Simulation summary

| compound | space group | experimental value | theory | intrinsic resistivity at 300 K [uOhm cm] |
|---|---|---|---|---|
| orthorhombic ZrGe (zirconium monogermanide) | Cmcm | ZrGe (Pnma): resistivity 61.8 μΩ cm (298 K) | PBEsol | 20 |
| tetragonal NZr2 | I41/amd | - | r²SCAN | 46 |
| cubic CCdZr3 | Pm-3m | - | PBEsol | 33 |
| LuNiOsSi2 | I-4m2 | - | r²SCAN | 18 |